DFT results

crystal & symmetry & functional & elastic tensor component C$_{11}$ [GPa] & elastic tensor component C$_{12}$ [GPa] & elastic tensor component C$_{13}$ [GPa] & elastic tensor component C$_{33}$ [GPa] & elastic tensor component C$_{44}$ [GPa] & elastic tensor component C$_{66}$ [GPa] \\
\hline
Zr$_{5}$Fe$_{2}$Pt & I4/mcm, tetragonal & DFT (r2SCAN) & 154 & 86.1 & 115 & 127 & 25.6 & 6.4 \\